{"compound": "PbS2", "space_group": "I4/mcm", "method": "DFT (r2SCAN)", "remark": "without spin-orbit coupling", "theoretical band gap [eV]": 0.28}
{"compound": "RbCrTe2", "space_group": "R-3m", "method": "hybrid DFT (HSE06)", "theoretical band gap [eV]": 0.78}
{"compound": "LiRh4In5", "space_group": "C2/m", "method": "r2SCAN+rVV10", "theoretical band gap [eV]": 0.00}
{"compound": "Sc17Mo3TcO36", "space_group": "P1", "method": "hybrid DFT (HSE06)", "theoretical band gap [eV]": 1.61}